First-principles data

r2SCAN meta-GGA run on triclinic FeSi4P4 (space group No. 1), temperature: 900, carriers: holes, doping: 19 finished: AMSET p-type PF_best/PF_worst at 900 K and the optimal doping for the best axis = 1.5, maximum p-type thermoelectric figure of merit at 900 K (assumed κL) = 1.79, deformation potential E_def of the valence band = 1.5 eV, high-frequency dielectric constant ε∞ used in the AMSET calculation = 14.7, static dielectric constant εs (AMSET input) = 18.0, polar phonon effective energy ħω_eff = 48 meV